[PBE] c-Si: lattice parameter along the a axis = 5.468 angstrom, ρ = 2.282 g cm⁻³, mean NN distance = 2.368 angstrom, minimum interatomic distance excluding H atoms = 2.368 angstrom [measured: a = 5.43 Å (diamond, 300 K), density 2.3 g/cm³ (298 K, rounded value)]